Simulation summary

Boltzmann equation in r2SCAN predicts that O₆SnTi₂ in P-31m has a share of the lattice thermal conductivity that is tunnelling between modes at 300 K by the Boltzmann equation in r2SCAN of 7.94 %, a ratio of the best direction's lattice thermal conductivity to the worst's at 300 K by the Boltzmann equation in r2SCAN of 1.03, a lattice thermal conductivity in its worst direction at 300 K by the Boltzmann equation in r2SCAN of 7.65 W/(m K), a mean width of the phonons, as a share of their frequency, at 300 K by the Boltzmann equation in r2SCAN of 5.20 %, a mean lattice thermal conductivity at 300 K by the Boltzmann equation in r2SCAN of 7.81 W/(m K) and a mean lattice thermal conductivity in r2SCAN at 300 K in grains of 20 nm of 3.14 W/(m K).
Eliashberg theory (on r2SCAN's linear response, with PBEsol's spin-orbit correction) gives Hf2ZrSi2 in P4/mbm a product of λ and the phonons' mean square energy in r2SCAN, with any correction for spin-orbit coupling of 252 meV² and a logarithmic mean energy of the phonons that couple of 19.4 meV.